Calculated properties

| Formula | Symmetry | System | Theory | Result |
|---|---|---|---|---|
| CaSc2S4 | Pnma | - | r²SCAN+rVV10 | density 2.98 g/cm³; energy above competing phases -12 meV/atom; cohesive energy 5.58 eV/atom |
| LaCoGe | P4/nmm | - | r²SCAN | largest atomic moment 1.47 μB; magnetisation 0.00 T; size of the spin polarisation at Fermi level 0.00 %; lead of parallel spins over the best other order -40 meV per magnetic atom |
| InPd4Sb | Pnma | (111) slab | r²SCAN | work function 4.5 eV |
| pyrochlore Ti2Y2O7 | - | - | the study of doping limits (r²SCAN, against HSE06's band edges) | n-type doping limit below the conduction-band bottom 0.43 eV; p-type doping limit above the valence-band top 1.56 eV |